Relaxed structures from a DFT study of the step N-HfCl3* + N2H4 → N-HfCl2(NHNH2)* + HCl (earlier: HfCl4 binds at N-H and loses Cl as HCl) on β-Si3N4(0001) with 6.0 NH2 and 6.0 NH per nm²

They can include metastable forms, forms that only their symmetry keeps from distorting, and reference structures, such as a clean host or a free molecule. Many lattices were held, and may come from another functional. Learned potentials proposed many of the starting structures, and made any amorphous part.

A slab (2 Cl, 47 H, 1 Hf, 71 N and 45 Si atoms), relaxed in r2SCAN+rVV10 with the first 60 atoms held:
166
Lattice="13.1581 0 0 -6.5791 11.3953 0 0 0 22" pbc="T T F"
H 10.907 0.976 4.75
H 6.859 1.361 4.75
H 1.971 1.461 4.75
H 4.328 4.775 4.75
H 0.28 5.159 4.75
H 8.55 5.26 4.75
H -2.251 8.573 4.75
H 6.859 8.958 4.75
H 1.971 9.058 4.75
H 4.546 1.866 5.11
H -0.657 2.727 5.11
H 9.268 3.005 5.109
H -2.033 5.664 5.11
H 5.922 6.525 5.11
H 2.69 6.803 5.109
H 4.546 9.463 5.11
H -0.657 10.323 5.11
H -3.89 10.602 5.109
N 8.772 0 5.947
Si 10.487 0.212 5.947
Si 7.731 1.378 5.947
Si 1.52 2.207 5.947
N -0.203 2.392 5.947
N 4.609 2.426 5.947
N 8.752 2.779 5.947
N 2.193 3.798 5.947
Si 3.908 4.011 5.947
Si 1.152 5.177 5.947
Si 8.099 6.006 5.947
N -1.97 6.225 5.947
N 6.376 6.19 5.947
N 2.173 6.577 5.947
N -4.386 7.597 5.947
Si -2.672 7.809 5.947
Si 7.731 8.975 5.947
Si 1.52 9.804 5.947
N -0.203 9.989 5.947
N 4.609 10.023 5.947
N -4.406 10.375 5.947
N 4.386 0 7.399
N 10.985 1.02 7.399
N 1.97 1.372 7.399
N 6.782 1.406 7.399
Si 5.059 1.591 7.399
Si -1.152 2.42 7.399
Si 9.251 3.586 7.399
N -2.193 3.798 7.399
N 4.406 4.818 7.399
N 0.203 5.205 7.399
N 8.549 5.171 7.399
Si -1.52 5.39 7.399
Si 5.427 6.218 7.399
Si 2.672 7.384 7.399
N 4.386 7.597 7.399
N -2.173 8.617 7.399
N 1.97 8.969 7.399
N 6.782 9.003 7.399
Si 5.059 9.188 7.399
Si -1.152 10.017 7.399
Si -3.908 11.183 7.399
Si 10.491 0.199 8.845
Si 7.737 1.387 8.847
N -0.219 2.403 8.839
N 4.619 2.413 8.849
N 8.749 2.796 8.849
N -1.958 6.218 8.848
N 6.36 6.186 8.846
N 2.188 6.582 8.843
Si -2.665 7.803 8.848
Si 7.743 8.985 8.849
Si 1.503 9.808 8.831
N 4.622 10.01 8.846
N 8.771 0.001 8.857
Si 1.507 2.209 8.857
N 2.193 3.798 8.87
Si 3.911 3.997 8.851
Si 1.158 5.185 8.853
Si 8.085 6.007 8.852
N -4.384 7.595 8.873
N -0.222 9.987 8.86
N -4.402 10.393 8.851
N 10.988 1.011 10.287
N 1.946 1.39 10.32
N 6.788 1.39 10.302
Si 5.069 1.578 10.307
Si -1.181 2.425 10.286
Si 9.228 3.604 10.316
N 4.413 4.79 10.31
N 0.218 5.223 10.309
N 8.523 5.179 10.31
Si -1.5 5.394 10.312
Si 5.42 6.192 10.31
Si 2.679 7.391 10.299
N -2.193 8.621 10.301
N 2.006 8.976 10.259
N 6.804 8.999 10.303
Si 5.086 9.173 10.297
Si -3.915 11.212 10.31
N 4.383 0 10.399
N 10.945 3.813 10.397
N 4.396 7.587 10.405
Si -1.148 10.007 10.357
Si 7.734 1.325 11.744
N -0.199 2.432 11.664
N 4.582 2.441 11.707
N 8.712 2.73 11.704
N 6.417 6.198 11.699
N -1.99 6.282 11.693
N 2.162 6.556 11.704
Si -2.706 7.823 11.728
Si 1.528 9.833 11.663
N -0.164 9.939 11.743
N 4.614 10.064 11.677
N -4.416 10.332 11.691
Si 10.505 0.231 11.751
Si 1.484 2.232 11.787
Si 3.894 4.012 11.773
Si 1.145 5.17 11.782
Si 8.111 6.002 11.776
Si 7.72 8.969 11.771
N 2.23 11.387 11.821
N 2.194 3.802 11.89
N 8.756 7.599 11.913
H 4.264 1.794 12.427
H 9.473 2.686 12.385
H -0.568 3.048 12.385
H -2.326 5.648 12.418
H 2.933 6.469 12.369
H 6.048 6.839 12.398
H 4.422 9.446 12.457
H -3.887 10.603 12.516
N 6.832 1.085 13.225
N 10.877 1.099 13.189
N 4.311 4.919 13.184
N 0.186 5.088 13.21
N 8.687 5.196 13.187
N -2.18 8.599 13.243
N 6.753 8.921 13.208
N 1.796 9.12 13.23
N 1.714 1.501 13.311
H 1.731 8.107 13.27
H 1.368 0.56 13.438
H 11.835 1.331 13.411
H 6.022 1.678 13.367
H 8.373 4.251 13.357
H 5.295 5.066 13.364
H 6.22 9.747 13.443
H -0.261 5.926 13.558
H -2.974 8.983 13.748
H 2.574 1.598 13.829
H -1.81 7.827 13.804
H 2.516 9.471 13.847
Hf -0.371 9.994 13.874
H 10.351 0.834 14.013
H 7.437 1.2 14.038
H 0.637 4.592 13.968
H 3.835 4.605 14.02
H 8.669 5.747 14.035
H 7.242 8.574 14.023
Cl 4.241 0.06 14.454
N -0.134 8.16 14.949
H 0.697 7.943 15.491
Cl 1.149 10.939 15.711
N -1.061 8.894 15.767
H -1.886 8.364 16.031
H -0.638 9.337 16.577

A slab (2 Cl, 47 H, 1 Hf, 71 N and 45 Si atoms), relaxed in rev-vdW-DF2 with the first 60 atoms held:
166
Lattice="13.1581 0 0 -6.5791 11.3953 0 0 0 22" pbc="T T F"
H 10.907 0.976 4.75
H 6.859 1.361 4.75
H 1.971 1.461 4.75
H 4.328 4.775 4.75
H 0.28 5.159 4.75
H 8.55 5.26 4.75
H -2.251 8.573 4.75
H 6.859 8.958 4.75
H 1.971 9.058 4.75
H 4.546 1.866 5.11
H -0.657 2.727 5.11
H 9.268 3.005 5.109
H -2.033 5.664 5.11
H 5.922 6.525 5.11
H 2.69 6.803 5.109
H 4.546 9.463 5.11
H -0.657 10.323 5.11
H -3.89 10.602 5.109
N 8.772 0 5.947
Si 10.487 0.212 5.947
Si 7.731 1.378 5.947
Si 1.52 2.207 5.947
N -0.203 2.392 5.947
N 4.609 2.426 5.947
N 8.752 2.779 5.947
N 2.193 3.798 5.947
Si 3.908 4.011 5.947
Si 1.152 5.177 5.947
Si 8.099 6.006 5.947
N -1.97 6.225 5.947
N 6.376 6.19 5.947
N 2.173 6.577 5.947
N -4.386 7.597 5.947
Si -2.672 7.809 5.947
Si 7.731 8.975 5.947
Si 1.52 9.804 5.947
N -0.203 9.989 5.947
N 4.609 10.023 5.947
N -4.406 10.375 5.947
N 4.386 0 7.399
N 10.985 1.02 7.399
N 1.97 1.372 7.399
N 6.782 1.406 7.399
Si 5.059 1.591 7.399
Si -1.152 2.42 7.399
Si 9.251 3.586 7.399
N -2.193 3.798 7.399
N 4.406 4.818 7.399
N 0.203 5.205 7.399
N 8.549 5.171 7.399
Si -1.52 5.39 7.399
Si 5.427 6.218 7.399
Si 2.672 7.384 7.399
N 4.386 7.597 7.399
N -2.173 8.617 7.399
N 1.97 8.969 7.399
N 6.782 9.003 7.399
Si 5.059 9.188 7.399
Si -1.152 10.017 7.399
Si -3.908 11.183 7.399
Si 1.507 9.802 8.846
N 8.771 0 8.874
Si 10.493 0.205 8.861
Si 7.73 1.385 8.863
Si 1.511 2.204 8.873
N -0.219 2.406 8.85
N 4.617 2.412 8.862
N 8.75 2.795 8.862
N 2.194 3.798 8.888
Si 3.914 4.004 8.868
Si 1.151 5.183 8.87
Si 8.089 6.001 8.868
N -1.959 6.218 8.86
N 6.36 6.188 8.859
N 2.19 6.58 8.856
N -4.383 7.595 8.891
Si -2.662 7.81 8.864
Si 7.736 8.984 8.865
N -0.222 9.988 8.874
N 4.622 10.009 8.859
N -4.401 10.392 8.864
N 10.995 1.01 10.315
N 6.787 1.393 10.332
Si 5.063 1.585 10.334
Si -1.174 2.43 10.309
Si 9.224 3.596 10.342
N 4.418 4.787 10.341
N 0.218 5.227 10.339
N 8.517 5.176 10.341
Si -1.506 5.402 10.338
Si 5.43 6.193 10.338
Si 2.677 7.381 10.326
N -2.189 8.621 10.331
N 2.007 8.973 10.285
N 6.804 9.003 10.333
Si 5.081 9.179 10.322
Si -3.918 11.204 10.336
N 4.382 0 10.424
N 1.94 1.386 10.351
N 10.944 3.814 10.418
N 4.397 7.586 10.431
Si -1.14 10.01 10.385
N -0.207 2.441 11.709
N 6.411 6.2 11.749
N -1.989 6.277 11.74
Si 1.534 9.826 11.705
N 4.618 10.059 11.724
N -4.412 10.334 11.738
Si 10.513 0.239 11.796
Si 7.727 1.324 11.789
Si 1.482 2.223 11.833
N 4.587 2.436 11.757
N 8.717 2.733 11.752
Si 3.9 4.016 11.82
Si 1.136 5.171 11.827
Si 8.114 5.993 11.824
N 2.165 6.559 11.754
Si -2.701 7.831 11.774
Si 7.711 8.971 11.818
N -0.166 9.942 11.79
N 2.194 3.8 11.938
N 2.233 11.387 11.865
N 8.755 7.599 11.965
H 9.499 2.669 12.424
H -0.573 3.089 12.419
H 2.955 6.456 12.413
H 6.048 6.873 12.438
H 4.252 1.775 12.472
H -2.349 5.634 12.459
H 4.395 9.423 12.493
H -3.869 10.61 12.565
N 10.876 1.122 13.242
N 4.309 4.94 13.238
N 8.708 5.184 13.241
N 6.827 1.078 13.286
N 0.168 5.072 13.264
H 1.74 8.085 13.313
N -2.173 8.608 13.302
N 6.735 8.911 13.264
N 1.8 9.11 13.283
N 1.695 1.49 13.371
H 6.007 1.676 13.426
H 8.4 4.226 13.406
H 5.301 5.102 13.414
H 1.33 0.545 13.493
H 11.841 1.37 13.46
H 6.188 9.739 13.5
H -0.284 5.916 13.622
H -2.979 8.987 13.813
H 2.568 1.567 13.891
H -1.791 7.828 13.865
H 2.528 9.463 13.907
Hf -0.362 10.006 13.931
H 0.638 4.576 14.024
H 10.355 0.837 14.075
H 7.443 1.208 14.102
H 3.835 4.611 14.083
H 8.674 5.74 14.097
H 7.239 8.57 14.085
Cl 4.237 0.067 14.527
N -0.133 8.163 15.021
H 0.702 7.922 15.565
N -1.05 8.913 15.839
Cl 1.184 10.947 15.764
H -1.894 8.398 16.113
H -0.618 9.367 16.652

A slab (2 Cl, 47 H, 1 Hf, 71 N and 45 Si atoms), relaxed in PBEsol with the first 60 atoms held:
166
Lattice="13.1581 0 0 -6.5791 11.3953 0 0 0 22" pbc="T T F"
H 10.907 0.976 4.75
H 6.859 1.361 4.75
H 1.971 1.461 4.75
H 4.328 4.775 4.75
H 0.28 5.159 4.75
H 8.55 5.26 4.75
H -2.251 8.573 4.75
H 6.859 8.958 4.75
H 1.971 9.058 4.75
H 4.546 1.866 5.11
H -0.657 2.727 5.11
H 9.268 3.005 5.109
H -2.033 5.664 5.11
H 5.922 6.525 5.11
H 2.69 6.803 5.109
H 4.546 9.463 5.11
H -0.657 10.323 5.11
H -3.89 10.602 5.109
N 8.772 0 5.947
Si 10.487 0.212 5.947
Si 7.731 1.378 5.947
Si 1.52 2.207 5.947
N -0.203 2.392 5.947
N 4.609 2.426 5.947
N 8.752 2.779 5.947
N 2.193 3.798 5.947
Si 3.908 4.011 5.947
Si 1.152 5.177 5.947
Si 8.099 6.006 5.947
N -1.97 6.225 5.947
N 6.376 6.19 5.947
N 2.173 6.577 5.947
N -4.386 7.597 5.947
Si -2.672 7.809 5.947
Si 7.731 8.975 5.947
Si 1.52 9.804 5.947
N -0.203 9.989 5.947
N 4.609 10.023 5.947
N -4.406 10.375 5.947
N 4.386 0 7.399
N 10.985 1.02 7.399
N 1.97 1.372 7.399
N 6.782 1.406 7.399
Si 5.059 1.591 7.399
Si -1.152 2.42 7.399
Si 9.251 3.586 7.399
N -2.193 3.798 7.399
N 4.406 4.818 7.399
N 0.203 5.205 7.399
N 8.549 5.171 7.399
Si -1.52 5.39 7.399
Si 5.427 6.218 7.399
Si 2.672 7.384 7.399
N 4.386 7.597 7.399
N -2.173 8.617 7.399
N 1.97 8.969 7.399
N 6.782 9.003 7.399
Si 5.059 9.188 7.399
Si -1.152 10.017 7.399
Si -3.908 11.183 7.399
N -0.215 2.409 8.843
Si 1.508 9.803 8.841
N 8.772 -0.001 8.874
Si 10.493 0.204 8.853
Si 7.731 1.383 8.857
Si 1.512 2.208 8.866
N 4.617 2.416 8.856
N 8.75 2.791 8.855
N 2.195 3.8 8.886
Si 3.914 4.006 8.862
Si 1.152 5.183 8.862
Si 8.089 6.001 8.862
N -1.963 6.218 8.854
N 6.362 6.191 8.853
N 2.191 6.577 8.851
N -4.384 7.594 8.889
Si -2.665 7.808 8.858
Si 7.737 8.982 8.857
N -0.219 9.992 8.865
N 4.619 10.01 8.852
N -4.402 10.389 8.857
N 11.008 1.009 10.3
N 1.942 1.385 10.335
N 6.782 1.393 10.32
Si 5.059 1.586 10.324
Si -1.168 2.435 10.3
Si 9.227 3.588 10.333
N 4.428 4.79 10.328
N 0.211 5.232 10.323
N 8.516 5.167 10.327
Si -1.513 5.401 10.33
Si 5.435 6.2 10.331
Si 2.679 7.375 10.32
N -2.184 8.624 10.315
N 2.005 8.965 10.275
N 6.8 9.009 10.318
Si 5.078 9.178 10.311
Si -3.919 11.204 10.323
N 4.379 0.003 10.41
N 10.943 3.813 10.411
N 4.397 7.587 10.426
Si -1.144 10.017 10.364
N 4.58 2.437 11.744
N -0.202 2.457 11.697
N 8.731 2.711 11.739
N 6.422 6.229 11.738
N -2.006 6.272 11.729
N 2.171 6.55 11.746
Si 1.527 9.826 11.685
N 4.602 10.053 11.715
N -4.41 10.331 11.72
Si 10.508 0.239 11.768
Si 7.726 1.313 11.769
Si 1.486 2.223 11.813
Si 3.897 4.019 11.798
Si 1.137 5.164 11.8
Si 8.124 6.003 11.798
Si -2.695 7.837 11.758
Si 7.717 8.969 11.793
N -0.168 9.954 11.76
N 2.196 3.798 11.927
N 2.234 11.379 11.854
N 8.764 7.605 11.954
H 4.223 1.772 12.448
H 9.549 2.57 12.367
H -0.511 3.187 12.363
H -2.478 5.635 12.399
H 2.982 6.388 12.378
H 6.115 6.987 12.374
H 4.242 9.4 12.419
H -3.864 10.609 12.546
N 10.877 1.165 13.178
H 8.508 4.163 13.224
N 0.141 5.032 13.206
N 4.316 4.983 13.175
H 5.305 5.242 13.242
N 8.746 5.158 13.172
N 6.709 8.888 13.204
N 6.814 1.06 13.254
N 1.691 1.464 13.334
H 11.84 1.478 13.315
H 1.714 8.067 13.252
N -2.154 8.628 13.264
N 1.77 9.096 13.255
H 6.064 9.668 13.347
H 1.277 0.533 13.413
H 5.979 1.645 13.367
H -0.44 5.824 13.485
H 2.584 1.455 13.831
H -1.709 7.881 13.835
H -2.957 8.991 13.791
H 2.479 9.442 13.905
Hf -0.369 10.035 13.883
H 10.423 0.869 14.045
H 0.625 4.624 14.008
H 7.412 1.201 14.083
H 3.946 4.639 14.063
H 8.641 5.63 14.071
H 7.199 8.642 14.065
Cl 4.233 0.091 14.46
N -0.174 8.22 15.007
H 0.649 7.95 15.555
Cl 1.169 10.957 15.714
N -1.07 8.995 15.793
H -1.927 8.512 16.085
H -0.629 9.498 16.575
